Calculated properties

When an O atom (bonded to 3 In and 1 Ga; 3.34 Å from the defect) at interstitial H (charge +1; as a hydroxyl; nearest metals Ga at 2.3 Å, In at 2.7 Å, In at 2.8 Å, Ga at 2.8 Å and In at 3.0 Å) in InGaZnO4 (amorphous) is calculated with HSE06 on r2SCAN geometries (remark: such values missed their lab check; a learned potential made the glass), the ¹⁷O C_Q is 2.41 MHz.